DFT results

CsPbTlCl6 [P312], (11-20) in-plane biaxial strain of +2%
functional: LDA
remark: doubtful: it relaxed to a cell whose proportions differ from the given one's by over 8%
strain energy: 0.251 meV atom⁻¹
average in-plane stress (σ_xx + σ_yy)/2 (tensile > 0): 0.058 GPa

ZnAlBO4 [I-4], (001) in-plane biaxial strain of +1.6%
functional: PET-OMAD-S (machine-learned potential)
strain energy: 3.021 meV atom⁻¹
average in-plane stress (σ_xx + σ_yy)/2 (tensile > 0): 3.144 GPa